Computed values

ωB97X-D3(BJ) run on gaseous HfCl4(thf)⁻, doublet, anion of: tetrachloro(tetrahydrofuran)hafnium finished: zero-point energy = 3.367 eV
ωB97X-D3(BJ) run on gaseous IrO2I2, name: diiododioxoiridium finished: zero-point energy = 0.189 eV, lowest harmonic wavenumber = 70 cm-1, highest harmonic wavenumber = 1010 cm-1
ωB97X-D3(BJ) run on gaseous SiH3(OCH2CF3)⁺, doublet, in loosely held pieces, cation of: (2,2,2-trifluoroethoxy)silane finished: zero-point energy = 1.785 eV
ωB97X-D3(BJ) run on gaseous WFCl⁺, quartet, cation of: chlorofluorotungsten finished: zero-point energy = 0.085 eV
ωB97X-D3(BJ) run on gaseous GeH3(NH2), name: aminogermane finished: zero-point energy = 1.342 eV, lowest harmonic wavenumber = 171 cm-1, highest harmonic wavenumber = 3660 cm-1
ωB97X-D3(BJ) run on gaseous WO3⁺, doublet, cation of: tungsten trioxide finished: zero-point energy = 0.227 eV
ωB97X-D3(BJ) run on gaseous AlMe(SH), name: methyl(sulfanyl)aluminium finished: zero-point energy = 1.221 eV, lowest harmonic wavenumber = 36 cm-1, highest harmonic wavenumber = 3154 cm-1
ωB97X-D3(BJ) run on gaseous GaI2⁺, singlet, cation of: gallium diiodide finished: zero-point energy = 0.047 eV